{"compound": "bare Cu(111)", "system": "pentakis(dimethylamido)tantalum adsorbed, 0.88 nm² cell", "method": "RPBE//r²SCAN+rVV10", "remark": "not checked against measurements; crowded by its periodic images", "molecular E_ads, negative for exothermic adsorption [eV]": 0.72}